Formula & Case & Functional & Remark & Result \\
\hline
hydroxylated monoclinic ZrO2(-111), with 4.5 bridging OH per nm² & reaction O-H* + Ta(NMe2)5 → O-Ta(NMe2)4* + HNMe2 (first ligand exchange), 1.33 nm² cell & rev-vdW-DF2//r2SCAN+rVV10 & not checked against measurements; includes a rearrangement of the surface & adsorption energy before reaction (negative if bound) -1.22 eV \\
(110) NiF$_{2}$ surface & ligand transfer F* + AlCl(CH3)2 → Cl* + AlF(CH3)2, which hands Cl to a top Ni atom (originally bonded to 5 F), 1.20 nm² slab cell & HSE06-D3(BJ)//r2SCAN+rVV10 & not checked against measurements & adsorption energy before reaction (negative if bound) -2.03 eV \\
m-WO$_{3}$(001), clean surface & etch step SOCl2(g) → 2 Cl (each on 1 W) + SO (on 1 O) (SOCl2 breaking its S-Cl bond), 1.08 nm² slab cell & ωB97M-V//r2SCAN+rVV10 & not checked against measurements & adsorption energy before reaction (negative if bound) -0.66 eV; reaction energy (from the separated reactants to the product) -0.46 eV \\
hydroxylated α-cristobalite SiO$_{2}$(101) with 4.9 single silanols per nm² & reaction O-Sb(OEt)2* + H2O → O-Sb(OH)(OEt)* + EtOH (co-reactant's ligand exchange; following O-H* + Sb(OEt)3 → O-Sb(OEt)2* + EtOH; the grafted Sb is bonded to one O of the surface), in-plane supercell area 1.63 nm² & HSE06-D3(BJ)//r2SCAN+rVV10 & not checked against measurements & adsorption energy before reaction (negative if bound) -0.77 eV; reaction energy (from the separated reactants to the separated products) 0.27 eV; reaction energy (from the separated reactants to the separated products, at the best site found) 0.12 eV; reaction energy (from the separated reactants to the adsorbed products, before desorption) 0.20 eV; desorption energy of the gaseous product 0.07 eV \\
clean GaAs(001)-c(4×4)β surface & reaction As(CH3)3(g) → As(CH3)2* + CH3* (dissociative adsorption) at the two atoms of one dimer (bare As and bare As), mid-block dimer, 1.28 nm² periodic cell & r2SCAN+rVV10 & not checked against measurements & adsorption energy before reaction (negative if bound) -0.56 eV; reaction energy (from the separated reactants to the product, at the best site found) -0.65 eV \\
clean GaP(001)-2×4 with mixed dimers & reaction Zn(C2H5)2(g) → ZnC2H5* + C2H5* (dissociative adsorption; ZnC2H5 goes to the P atom and C2H5 to the Ga atom) at the two atoms of one dimer (bare Ga and bare P), A$_{cell}$ = 2.36 nm² & r2SCAN+rVV10 & not checked against measurements & adsorption energy before reaction (negative if bound) -0.78 eV; reaction energy (from the separated reactants to the product) -1.62 eV \\
chlorine-passivated germanium (001) surface with 2×1 periodicity & reaction Ge2H6(g) + Cl* → GeH3* + GeH3Cl(g) (exchange with a surface group; the two bonds swap partners) at a surface Sn atom next to Ge, in-plane supercell area 2.56 nm² & ωB97M-V//r2SCAN+rVV10 & not checked against measurements & adsorption energy before reaction (negative if bound) -0.46 eV \\
Ge(100)-(2×1), with one OH and one H on each dimer, and every OH on the same side of the row & reaction O-H* + InMe3 → O-InMe2* + CH4 (first ligand exchange), 1.28 nm² cell & RPBE//r2SCAN+rVV10 & not checked against measurements & adsorption energy before reaction (negative if bound) 0.15 eV; reaction energy (from the separated reactants to the separated products) -1.08 eV; reaction energy (from the separated reactants to the adsorbed products, before desorption) -1.00 eV; desorption energy of the gaseous product -0.09 eV \\
(10$\bar{1}$4) MgCl$_{2}$ surface & ligand transfer Cl* + Ga(CH3)3 → CH3* + GaCl(CH3)2, which hands CH3 to a top Mg atom (originally bonded to 5 Cl), 1.56 nm² slab cell & rev-vdW-DF2//r2SCAN+rVV10 & not checked against measurements & adsorption energy before reaction (negative if bound) -0.65 eV; reaction energy (from the separated reactants to the separated products) 1.07 eV \\
H-terminated Si(110) (one H per surface Si atom) & etch step (*Si)(*SiH)2Si(CH3) + H2O(g) → (*Si)(*SiH)Si(CH3)(OH) + *SiH2 (H2O breaking the Si-Si chain bond), A$_{cell}$ = 1.25 nm² & HSE06-D3(BJ)//r2SCAN+rVV10 with a CCSD(T) cluster correction & not checked against measurements & adsorption energy before reaction (negative if bound) -0.15 eV; reaction energy (from the separated reactants to the product) 0.71 eV \\
surface-chlorinated α-Al$_{2}$O$_{3}$(0001) with terminal Cl and bridging OH coverages of 5.1 and 5.1 nm⁻², respectively & etch step *AlCl + HF(g) → *AlCl-F + H (on 1 O) (HF splitting its H-F bond), A$_{cell}$ = 1.37 nm² & rev-vdW-DF2//r2SCAN+rVV10 & not checked against measurements & adsorption energy before reaction (negative if bound) -0.46 eV; reaction energy (from the separated reactants to the product) -0.41 eV; energy of the same dissociation (from the separated reactants to its lowest product found, which may be bonded otherwise than in the equation) -0.66 eV \\
clean InN(0001)-2×2 with In adatoms & reaction CH4(g) → CH3* + H* (dissociative adsorption; CH3 goes to the In rest atom and H to the In adatom) at an adatom and the nearest rest atom (bare In and bare In), 1.30 nm² cell & RPBE//r2SCAN+rVV10 & not checked against measurements; its electronic state is in doubt; the surface has already gained unpaired spins & adsorption energy before reaction (negative if bound) 0.17 eV \\